Relaxed structures from a DFT study of PtF6 adsorbed on Si-terminated PtSi(011) (axes b < a < c) precovered with 2.5 H per nm²

They can include metastable forms and reference structures, such as a clean host or a free molecule. Learned potentials proposed many of the starting structures, and made any amorphous part.

A slab (F6H4Pt49Si48), relaxed in rev-vdW-DF2 with the first 48 atoms held:
107
Lattice="13.2958 0 0 -5.9615 11.8844 0 0 0 25" pbc="T T F"
Si 6.135 1.099 6
Si 12.101 1.52 6
Si 1.321 4.07 6
Si 7.286 4.491 6
Si -3.494 7.041 6
Si 2.472 7.462 6
Si 4.988 10.012 6
Si -2.342 10.433 6
Pt 3.877 0.831 6.859
Pt 8.06 2.352 6.859
Pt -0.938 3.802 6.859
Pt 3.245 5.323 6.859
Pt 7.544 6.773 6.859
Pt -1.569 8.294 6.859
Pt 2.729 9.744 6.859
Pt 6.912 11.265 6.859
Pt 10.164 0.376 7.21
Pt 1.167 1.826 7.21
Pt 5.35 3.347 7.21
Pt 9.648 4.797 7.21
Pt 0.535 6.318 7.21
Pt 4.834 7.768 7.21
Pt -4.279 9.289 7.21
Pt 0.019 10.739 7.21
Si 7.906 0.108 8.069
Si 10.422 2.658 8.069
Si 3.091 3.079 8.069
Si 5.607 5.629 8.069
Si -1.723 6.051 8.069
Si 0.793 8.601 8.069
Si 6.758 9.022 8.069
Si -4.021 11.572 8.069
Si 4.608 0.151 9.099
Si 7.124 2.701 9.099
Si -0.206 3.122 9.099
Si 2.31 5.672 9.099
Si 8.275 6.093 9.099
Si -2.505 8.643 9.099
Si 3.461 9.065 9.099
Si 5.977 11.615 9.099
Pt 0.567 0.984 9.958
Pt 4.866 2.433 9.958
Pt 9.049 3.955 9.958
Pt 0.051 5.405 9.958
Pt 4.234 6.926 9.958
Pt 8.533 8.376 9.958
Pt -0.58 9.897 9.958
Pt 3.719 11.347 9.958
Pt 1.543 7.889 10.236
Pt 6.945 0.465 10.271
Pt 11.174 1.956 10.269
Pt 2.13 3.445 10.266
Pt 6.367 4.932 10.265
Pt -2.688 6.41 10.26
Pt 5.797 9.385 10.252
Pt -3.271 10.876 10.264
Si 2.829 1.301 11.104
Si 8.934 1.651 11.108
Si -1.977 4.266 11.094
Si 4.123 4.62 11.093
Si 6.524 7.239 11.083
Si -0.705 7.591 11.076
Si 1.729 10.192 11.068
Si 7.787 10.558 11.113
Si -0.404 1.2 12.291
Si 5.522 1.655 12.307
Si 8.064 4.188 12.272
Si 0.716 4.593 12.305
Si 3.252 7.14 12.303
Si 9.192 7.571 12.301
Si -1.6 10.14 12.264
Si 4.435 10.531 12.279
Pt 10.531 0.951 13.05
Pt 5.713 3.956 13.047
Pt 0.883 6.927 12.988
Pt 5.258 8.335 13.022
Pt -3.912 9.876 13.039
Pt 1.555 2.413 13.107
Pt 10.04 5.39 13.096
Pt 0.379 11.334 13.067
Pt 3.568 0.421 13.177
Pt 7.83 1.925 13.208
Pt -1.242 3.367 13.157
Pt 3.019 4.867 13.181
Pt 7.262 6.347 13.162
Pt -1.795 7.854 13.198
Pt 2.432 9.363 13.157
Pt 6.709 10.809 13.225
Si 0.135 9.076 14.022
Si 2.639 11.664 14.024
Si 3.828 2.743 14.131
Si 9.781 3.151 14.142
Si -0.998 5.692 14.109
Si 4.985 6.106 14.136
Si 7.474 8.647 14.134
Si 1.302 0.158 14.157
F 3.065 8.527 15.393
H 4.103 2.518 15.582
H -0.692 5.487 15.556
H 4.717 6.261 15.595
H 7.752 8.468 15.59
F 0.165 9.237 15.695
F 2.768 11.43 15.682
Pt 2.093 9.612 16.761
F 1.573 8.013 17.644
F 3.748 9.883 17.653
F 1.113 10.724 17.978

A slab (F6H4Pt49Si48), relaxed in rev-vdW-DF2 with the first 48 atoms held:
107
Lattice="13.2958 0 0 -5.9615 11.8844 0 0 0 25" pbc="T T F"
Si 6.135 1.099 6
Si 12.101 1.52 6
Si 1.321 4.07 6
Si 7.286 4.491 6
Si -3.494 7.041 6
Si 2.472 7.462 6
Si 4.988 10.012 6
Si -2.342 10.433 6
Pt 3.877 0.831 6.859
Pt 8.06 2.352 6.859
Pt -0.938 3.802 6.859
Pt 3.245 5.323 6.859
Pt 7.544 6.773 6.859
Pt -1.569 8.294 6.859
Pt 2.729 9.744 6.859
Pt 6.912 11.265 6.859
Pt 10.164 0.376 7.21
Pt 1.167 1.826 7.21
Pt 5.35 3.347 7.21
Pt 9.648 4.797 7.21
Pt 0.535 6.318 7.21
Pt 4.834 7.768 7.21
Pt -4.279 9.289 7.21
Pt 0.019 10.739 7.21
Si 7.906 0.108 8.069
Si 10.422 2.658 8.069
Si 3.091 3.079 8.069
Si 5.607 5.629 8.069
Si -1.723 6.051 8.069
Si 0.793 8.601 8.069
Si 6.758 9.022 8.069
Si -4.021 11.572 8.069
Si 4.608 0.151 9.099
Si 7.124 2.701 9.099
Si -0.206 3.122 9.099
Si 2.31 5.672 9.099
Si 8.275 6.093 9.099
Si -2.505 8.643 9.099
Si 3.461 9.065 9.099
Si 5.977 11.615 9.099
Pt 0.567 0.984 9.958
Pt 4.866 2.433 9.958
Pt 9.049 3.955 9.958
Pt 0.051 5.405 9.958
Pt 4.234 6.926 9.958
Pt 8.533 8.376 9.958
Pt -0.58 9.897 9.958
Pt 3.719 11.347 9.958
Pt 1.535 7.891 10.236
Pt 5.803 9.385 10.249
Pt 6.943 0.468 10.274
Pt 11.174 1.958 10.276
Pt 2.131 3.442 10.261
Pt 6.362 4.931 10.264
Pt -2.695 6.421 10.263
Pt -3.269 10.873 10.271
Si 2.845 1.299 11.117
Si 8.928 1.657 11.074
Si -1.968 4.277 11.079
Si 4.127 4.604 11.108
Si 6.523 7.236 11.114
Si -0.714 7.599 11.08
Si 1.717 10.195 11.069
Si 7.794 10.546 11.102
Si -0.468 1.219 12.296
Si 5.481 1.679 12.285
Si 8.023 4.218 12.299
Si 0.67 4.622 12.303
Si 3.211 7.156 12.293
Si 9.165 7.607 12.293
Si -1.654 10.171 12.275
Si 4.377 10.573 12.281
Pt 1.509 2.429 13.023
Pt 0.854 6.945 13
Pt 5.208 8.367 12.976
Pt 10.479 0.984 13.1
Pt 7.791 1.932 13.14
Pt 5.691 3.976 13.107
Pt 10.012 5.404 13.05
Pt -3.947 9.905 13.121
Pt 0.345 11.342 13.055
Pt 3.561 0.457 13.237
Pt -1.279 3.395 13.168
Pt 2.986 4.872 13.176
Pt 7.25 6.381 13.229
Pt -1.824 7.875 13.191
Pt 2.398 9.383 13.169
Pt 6.67 10.813 13.178
Si 0.095 9.097 14.025
Si 2.594 11.692 14.035
Si 1.286 0.193 14.131
Si 3.787 2.741 14.148
Si 9.753 3.173 14.128
Si -1.045 5.712 14.12
Si 4.955 6.14 14.122
Si 7.438 8.658 14.161
F 3.04 8.564 15.396
H 0.969 0.374 15.579
H 9.432 3.323 15.58
H -0.718 5.521 15.565
H 4.676 6.314 15.574
F 0.128 9.255 15.7
F 2.7 11.455 15.697
Pt 2.048 9.632 16.763
F 1.547 8.025 17.641
F 3.698 9.91 17.663
F 1.055 10.727 17.986

A slab (F6H4Pt49Si48), relaxed in rev-vdW-DF2 with the first 48 atoms held:
107
Lattice="13.2958 0 0 -5.9615 11.8844 0 0 0 25" pbc="T T F"
Si 6.135 1.099 6
Si 12.101 1.52 6
Si 1.321 4.07 6
Si 7.286 4.491 6
Si -3.494 7.041 6
Si 2.472 7.462 6
Si 4.988 10.012 6
Si -2.342 10.433 6
Pt 3.877 0.831 6.859
Pt 8.06 2.352 6.859
Pt -0.938 3.802 6.859
Pt 3.245 5.323 6.859
Pt 7.544 6.773 6.859
Pt -1.569 8.294 6.859
Pt 2.729 9.744 6.859
Pt 6.912 11.265 6.859
Pt 10.164 0.376 7.21
Pt 1.167 1.826 7.21
Pt 5.35 3.347 7.21
Pt 9.648 4.797 7.21
Pt 0.535 6.318 7.21
Pt 4.834 7.768 7.21
Pt -4.279 9.289 7.21
Pt 0.019 10.739 7.21
Si 7.906 0.108 8.069
Si 10.422 2.658 8.069
Si 3.091 3.079 8.069
Si 5.607 5.629 8.069
Si -1.723 6.051 8.069
Si 0.793 8.601 8.069
Si 6.758 9.022 8.069
Si -4.021 11.572 8.069
Si 4.608 0.151 9.099
Si 7.124 2.701 9.099
Si -0.206 3.122 9.099
Si 2.31 5.672 9.099
Si 8.275 6.093 9.099
Si -2.505 8.643 9.099
Si 3.461 9.065 9.099
Si 5.977 11.615 9.099
Pt 0.567 0.984 9.958
Pt 4.866 2.433 9.958
Pt 9.049 3.955 9.958
Pt 0.051 5.405 9.958
Pt 4.234 6.926 9.958
Pt 8.533 8.376 9.958
Pt -0.58 9.897 9.958
Pt 3.719 11.347 9.958
Pt -2.696 6.402 10.238
Pt 6.934 0.475 10.277
Pt 11.176 1.958 10.263
Pt 2.134 3.438 10.267
Pt 6.368 4.929 10.267
Pt 1.538 7.906 10.276
Pt 5.803 9.381 10.264
Pt -3.265 10.875 10.254
Si 2.857 1.294 11.115
Si 8.931 1.651 11.083
Si -1.956 4.261 11.081
Si 4.139 4.596 11.102
Si 6.521 7.235 11.123
Si -0.721 7.599 11.069
Si 1.706 10.219 11.072
Si 7.794 10.548 11.098
Si -0.457 1.218 12.293
Si 5.508 1.655 12.29
Si 8.02 4.196 12.31
Si 0.716 4.597 12.267
Si 3.235 7.148 12.292
Si 9.17 7.599 12.278
Si -1.621 10.176 12.288
Si 4.353 10.576 12.291
Pt 1.523 2.412 13.032
Pt 10.028 5.383 12.988
Pt 5.197 8.373 13.03
Pt 10.503 0.993 13.065
Pt 5.703 3.956 13.113
Pt 0.889 6.899 13.071
Pt 2.425 9.329 13.15
Pt -3.95 9.927 13.057
Pt 0.382 11.319 13.089
Pt 3.576 0.451 13.232
Pt 7.813 1.899 13.162
Pt -1.244 3.403 13.205
Pt 3.015 4.857 13.176
Pt 7.252 6.378 13.234
Pt -1.784 7.863 13.155
Pt 6.657 10.82 13.173
Si -1.019 5.676 14.028
Si 0.178 9.077 14.032
Si 1.294 0.175 14.129
Si 9.766 3.143 14.123
Si 4.976 6.127 14.126
Si 7.477 8.664 14.123
Si 2.649 11.652 14.128
Si 3.804 2.72 14.163
F -2.842 8.059 15.414
H 0.993 0.337 15.582
H 9.46 3.345 15.571
H 4.654 6.301 15.573
H 2.938 11.426 15.577
F -0.895 5.777 15.704
F -0.093 9.065 15.693
Pt -1.422 7.662 16.763
F -2.617 6.489 17.655
F -1.911 9.259 17.665
F 0.023 7.274 17.964

A slab (F6H4Pt49Si48), relaxed in rev-vdW-DF2 with the first 48 atoms held:
107
Lattice="13.2958 0 0 -5.9615 11.8844 0 0 0 25" pbc="T T F"
Si 6.135 1.099 6
Si 12.101 1.52 6
Si 1.321 4.07 6
Si 7.286 4.491 6
Si -3.494 7.041 6
Si 2.472 7.462 6
Si 4.988 10.012 6
Si -2.342 10.433 6
Pt 3.877 0.831 6.859
Pt 8.06 2.352 6.859
Pt -0.938 3.802 6.859
Pt 3.245 5.323 6.859
Pt 7.544 6.773 6.859
Pt -1.569 8.294 6.859
Pt 2.729 9.744 6.859
Pt 6.912 11.265 6.859
Pt 10.164 0.376 7.21
Pt 1.167 1.826 7.21
Pt 5.35 3.347 7.21
Pt 9.648 4.797 7.21
Pt 0.535 6.318 7.21
Pt 4.834 7.768 7.21
Pt -4.279 9.289 7.21
Pt 0.019 10.739 7.21
Si 7.906 0.108 8.069
Si 10.422 2.658 8.069
Si 3.091 3.079 8.069
Si 5.607 5.629 8.069
Si -1.723 6.051 8.069
Si 0.793 8.601 8.069
Si 6.758 9.022 8.069
Si -4.021 11.572 8.069
Si 4.608 0.151 9.099
Si 7.124 2.701 9.099
Si -0.206 3.122 9.099
Si 2.31 5.672 9.099
Si 8.275 6.093 9.099
Si -2.505 8.643 9.099
Si 3.461 9.065 9.099
Si 5.977 11.615 9.099
Pt 0.567 0.984 9.958
Pt 4.866 2.433 9.958
Pt 9.049 3.955 9.958
Pt 0.051 5.405 9.958
Pt 4.234 6.926 9.958
Pt 8.533 8.376 9.958
Pt -0.58 9.897 9.958
Pt 3.719 11.347 9.958
Pt 1.539 7.888 10.234
Pt 5.796 9.386 10.249
Pt 6.943 0.467 10.271
Pt 11.174 1.96 10.266
Pt 2.126 3.446 10.266
Pt 6.362 4.93 10.263
Pt -2.684 6.409 10.251
Pt -3.267 10.873 10.269
Si 2.848 1.303 11.091
Si 8.935 1.654 11.108
Si -1.971 4.268 11.123
Si 4.117 4.621 11.09
Si 6.519 7.239 11.079
Si -0.702 7.575 11.094
Si 1.723 10.192 11.064
Si 7.786 10.562 11.084
Si -0.431 1.215 12.317
Si 5.503 1.66 12.31
Si 8.038 4.2 12.266
Si 0.695 4.599 12.284
Si 3.235 7.142 12.308
Si 9.162 7.602 12.311
Si -1.634 10.148 12.26
Si 4.41 10.548 12.267
Pt 5.689 3.962 13.048
Pt 10.014 5.42 13.025
Pt 0.876 6.931 13.02
Pt 5.233 8.344 13.013
Pt 10.514 0.971 13.068
Pt 1.55 2.41 13.055
Pt -3.941 9.895 13.079
Pt 0.366 11.333 13.051
Pt 3.563 0.431 13.182
Pt 7.81 1.935 13.195
Pt -1.253 3.38 13.207
Pt 2.999 4.868 13.17
Pt 7.231 6.355 13.161
Pt -1.81 7.858 13.201
Pt 2.426 9.371 13.159
Pt 6.688 10.804 13.171
Si 0.125 9.091 14.012
Si 2.62 11.676 14.018
Si 1.298 0.172 14.137
Si 3.802 2.746 14.137
Si -1.021 5.682 14.144
Si 4.958 6.114 14.134
Si 7.448 8.656 14.137
Si 9.759 3.168 14.16
F 3.057 8.55 15.401
H 0.985 0.335 15.59
H 4.078 2.542 15.591
H 4.7 6.265 15.595
H 7.7 8.457 15.597
F 0.148 9.241 15.685
F 2.733 11.451 15.679
Pt 2.068 9.63 16.76
F 1.557 8.031 17.646
F 3.718 9.919 17.659
F 1.075 10.738 17.97

A slab (F6H4Pt49Si48), relaxed in rev-vdW-DF2 with the first 48 atoms held:
107
Lattice="13.2958 0 0 -5.9615 11.8844 0 0 0 25" pbc="T T F"
Si 6.135 1.099 6
Si 12.101 1.52 6
Si 1.321 4.07 6
Si 7.286 4.491 6
Si -3.494 7.041 6
Si 2.472 7.462 6
Si 4.988 10.012 6
Si -2.342 10.433 6
Pt 3.877 0.831 6.859
Pt 8.06 2.352 6.859
Pt -0.938 3.802 6.859
Pt 3.245 5.323 6.859
Pt 7.544 6.773 6.859
Pt -1.569 8.294 6.859
Pt 2.729 9.744 6.859
Pt 6.912 11.265 6.859
Pt 10.164 0.376 7.21
Pt 1.167 1.826 7.21
Pt 5.35 3.347 7.21
Pt 9.648 4.797 7.21
Pt 0.535 6.318 7.21
Pt 4.834 7.768 7.21
Pt -4.279 9.289 7.21
Pt 0.019 10.739 7.21
Si 7.906 0.108 8.069
Si 10.422 2.658 8.069
Si 3.091 3.079 8.069
Si 5.607 5.629 8.069
Si -1.723 6.051 8.069
Si 0.793 8.601 8.069
Si 6.758 9.022 8.069
Si -4.021 11.572 8.069
Si 4.608 0.151 9.099
Si 7.124 2.701 9.099
Si -0.206 3.122 9.099
Si 2.31 5.672 9.099
Si 8.275 6.093 9.099
Si -2.505 8.643 9.099
Si 3.461 9.065 9.099
Si 5.977 11.615 9.099
Pt 0.567 0.984 9.958
Pt 4.866 2.433 9.958
Pt 9.049 3.955 9.958
Pt 0.051 5.405 9.958
Pt 4.234 6.926 9.958
Pt 8.533 8.376 9.958
Pt -0.58 9.897 9.958
Pt 3.719 11.347 9.958
Pt 1.537 7.887 10.236
Pt 5.804 9.381 10.247
Pt 6.946 0.464 10.273
Pt 11.181 1.955 10.274
Pt 2.123 3.448 10.267
Pt 6.357 4.938 10.264
Pt -2.691 6.417 10.265
Pt -3.267 10.874 10.272
Si 2.844 1.305 11.084
Si 8.935 1.655 11.073
Si -1.96 4.271 11.086
Si 4.118 4.619 11.124
Si 6.517 7.237 11.122
Si -0.712 7.597 11.078
Si 1.72 10.191 11.065
Si 7.794 10.543 11.103
Si -0.442 1.213 12.304
Si 5.497 1.653 12.29
Si 8.054 4.201 12.299
Si 0.711 4.599 12.309
Si 3.224 7.15 12.271
Si 9.174 7.588 12.293
Si -1.637 10.141 12.268
Si 4.391 10.566 12.279
Pt 5.712 3.956 13.045
Pt 0.864 6.929 12.981
Pt 5.218 8.369 12.988
Pt 10.499 0.976 13.099
Pt 7.808 1.909 13.146
Pt 1.545 2.41 13.065
Pt 10.036 5.392 13.055
Pt -3.941 9.887 13.106
Pt 0.358 11.323 13.063
Pt 3.562 0.431 13.175
Pt -1.249 3.387 13.172
Pt 3.009 4.885 13.223
Pt 7.248 6.36 13.217
Pt -1.812 7.859 13.197
Pt 2.412 9.365 13.157
Pt 6.681 10.809 13.181
Si 0.113 9.076 14.027
Si 2.615 11.671 14.031
Si 1.3 0.177 14.138
Si 3.799 2.737 14.129
Si 9.777 3.158 14.126
Si -1.016 5.699 14.121
Si 4.944 6.125 14.135
Si 7.453 8.655 14.176
F 3.071 8.527 15.391
H 0.984 0.322 15.591
H 4.09 2.548 15.582
H 9.445 3.313 15.574
H -0.685 5.513 15.566
F 0.16 9.226 15.704
F 2.726 11.426 15.692
Pt 2.083 9.599 16.76
F 1.585 7.994 17.642
F 3.735 9.879 17.654
F 1.094 10.696 17.983
